- Pnma Ni2Ge(100) on P63/mmc Dy(10-10): r2SCAN+rVV10 work of separation 3.28 J/m^2, minimum distance across the interface d_min 2.45 Å, contact potential difference Φ(Ni₂Ge) − Φ(Dy) 1.38 eV
- P-3m1 Ho2O2Se(0001) on I-42d CuAlSe2(101): r2SCAN+rVV10 work of separation 1.08 J/m^2, minimum distance across the interface d_min 1.74 Å, potential step due to the interface dipole -1.51 eV
- CuAu(101) in contact with fluorite-type CaF₂(111): r2SCAN+rVV10 (remark: this method failed a lab check: a work of adhesion's change between two substrates) work of separation 0.430 J/m^2, interfacial work of adhesion (bounded above by 2γ of the metal) 0.433 J/m^2, wetting angle θ 134 °
- BaTiO₃(112̄0) [R3m]/SmSI(0001) [R3̄m]: r2SCAN+rVV10 with HSE06 band edges (remark: 4f levels left out) hole barrier from BaTiO₃ into SmSI -0.342 eV, electron barrier from SmSI into BaTiO₃ 0.148 eV
- P-3m1 MgBe2N2(10-11) on Pm-3m CsPbCl3(100): r2SCAN+rVV10 with HSE06 band edges hole barrier from MgBe₂N₂ into CsPbCl₃ 0.516 eV, electron barrier from CsPbCl₃ into MgBe₂N₂ 4.39 eV
- CuPd(110) in contact with TaN(101̄1) (ε-TaN type): r2SCAN+rVV10 work of separation 3.31 J/m^2, interfacial work of adhesion (bounded above by 2γ of the metal) 3.31 J/m^2, wetting angle θ 46.0 °, interface spacing 1.69 Å
- film of NbAs₂(101̄) [C2/m] on Au(111) [Fm3̄m]: r2SCAN+rVV10 work of separation 1.41 J/m^2, minimum distance across the interface d_min 2.47 Å, contact potential difference Φ(NbAs₂) − Φ(Au) -0.255 eV
- InSe(0001) [P6₃/mmc] with a Cu₃Al(100) [Pmmn] overlayer: r2SCAN+rVV10 with HSE06 band edges (remark: this method failed a lab check: a barrier's change between two metals on one substrate) n-type barrier height -0.148 eV, p-type barrier height 1.27 eV